When a Si atom occupying an As lattice site in zinc-blende AlAs (1 in every 27 substituted) is calculated with r2SCAN meta-GGA, the cell length a is 5.680 Å, the average nearest-neighbor distance at the 4-coordinate dopant site is 2.430 Å and the volume change per atom is 0.138 %.
When Pt2GeSi (P4mm) is calculated with DFT (PBEsol), the formation energy per atom is -0.53 eV per atom.
We ran DFT (PBEsol) on an Al atom occupying a Ru lattice site in FeSi-type RuSi (P213) (dopant: Al, 25%) and found that its cell length a is 4.704 Å, its average nearest-neighbor distance at the 13-coordinate dopant site is 2.687 Å and its volume change per atom is 0.839 %.
When a Se atom occupying a S lattice site (site 2 of 2) in 4H-ZnS (P63mc) (1 in every 16 substituted) is calculated with DFT-LDA, the substitution energy E_sub is 0.56 eV.
When SnGe3 (P3m1) is calculated with PET-OMAD-S (machine-learned potential), the cell volume per atom is 25.7 Å³ per atom.
We ran PBE+rVV10L on the (010) surface of PbSO3 (P21/m) (5.4 Å film) (remark: doubtful: it includes the strain energy of another functional's geometry) and found that its surface formation energy is 0.40 J/m2.
When a neutral vacant S site (site 4 of 8) in Al4GeSiS10 (Pmn21) (simulation box of 32 atoms) is calculated with DFT (PBE), the mean outward relaxation of the nearest neighbours around the defect is -0.103 Å and the maximum host-atom displacement is 0.842 Å.
When a Fe atom occupying a Ni lattice site in CaNiZnP2 (I-4m2) (1 in every 5 substituted) is calculated with DFT (PBEsol), the cell length a is 3.843 Å, the c is 10.49 Å, the average nearest-neighbor distance at the 4-coordinate dopant site is 2.278 Å and the volume change per atom is 0.032 %.
When a (0 0 1) slab of MnS2 (Pa-3) (10.9 Å slab) is calculated with DFT (PBEsol), the surface formation energy is 1.21 J/m2.
We ran PBE+D3(BJ) on a Na atom occupying a K lattice site in perovskite KMgF3 (1 in every 7 substituted) (remark: doubtful: it includes the strain energy of another functional's geometry) and found that its substitution energy E_sub is 0.57 eV.
We ran DFT (PBE) on Al3AsP2O12 (C2) and found that its E_mix (ref. AlAsO4 and AlPO4, both P3121) is 0.930 meV atom⁻¹.
When Pt2Co5Ni (Immm) is calculated with MACE-MPA-0 (machine-learned potential), the formation energy per atom is -0.03 eV per atom.
We ran HSE06@PBE on a (0 0 1) slab of Cs3HF2 (Immm) (6.4 Å slab) and found that its IP is 4.29 eV.
We ran r²SCAN+D4 on a (11-20) slab of InF3 (R-3c) (5.4 Å slab) and found that its IP is 10.14 eV.
When Bi substituting for Hg (next to 4 S) in Hg4S3Te (P-4m2) (25% Bi) is calculated with DFT (PBEsol), the cell length a is 4.611 Å, the c is 11.19 Å, the average nearest-neighbor distance at the 4-coordinate dopant site is 2.699 Å and the volume change per atom is 7.551 %.
We ran r²SCAN+D3(BJ)-ATM on a S atom occupying a N lattice site in Mg2SnSiN4 (I-4) (1 in every 20 substituted) (remark: doubtful: it includes the strain energy of another functional's geometry) and found that its substitution energy E_sub is 2.17 eV.
We ran DFT-LDA on a N atom occupying an O lattice site (site 3 of 3) in alpha-CdSO4 (1 in every 16 substituted) and found that its total spin moment m_s of the cell is 1 Bohr magnetons and its maximum atom-resolved spin moment is 0.813 Bohr magnetons.
We ran DFT (PBE) on a (0 1 0) slab of ferroelectric NaNO2 (13.7 Å slab) and found that its conduction band minimum below the vacuum level is 4.35 eV.
When a two-dimensional crystal of Sb2Se2Te (R3m) (1 monolayer) is calculated with PBE+D3(BJ), the energy of cleavage is 0.46 J/m2.
We ran PET-OMat-S+D3(BJ) (machine-learned potential) on a Nb atom occupying a W lattice site in WMoS4 (P-6m2) (1 in every 4 substituted) and found that its substitution energy E_sub is -0.76 eV.
We ran DFT-LDA on a two-dimensional crystal of 3R-MoSe2 (2 monolayers) and found that its hole conductivity effective mass (directional harmonic mean) is 1.319 mₑ.
When neutral B at an interstitial site in Ti3PtSi4 (Pm) (simulation box of 32 atoms) is calculated with r2SCAN meta-GGA, the mean density of states in a window of roughly ±0.4 eV centred on E_F is 0.482 states/eV per atom.
When a Ga atom occupying an Al lattice site in CeAl2 (Fd-3m) (1 in every 16 substituted) is calculated with DFT (PBEsol), the total spin moment m_s of the cell is 5.828 Bohr magnetons and the maximum atom-resolved spin moment is 0.598 Bohr magnetons.
We ran DFT (PBEsol) on a (0 0 1) slab of V3Si4As2 (C222) (6.4 Å slab) and found that its mean density of states in a window of roughly ±0.2 eV centred on E_F is 0.858 states/eV per atom.